Calculated properties

Compound  Symmetry  Functional  Energy of mixing from AlGaS2Se and AlGaS2Te in the Cm structure [meV/atom]
Al3Ga3S6TeSe2  Cm  BEEF-vdW  1.085